{"compound": "TiMo2SnSe8", "space_group": "C2/m", "method": "optB86b-vdW", "density of states within about 0.4 eV of the Fermi level [states/eV per atom]": 0.497}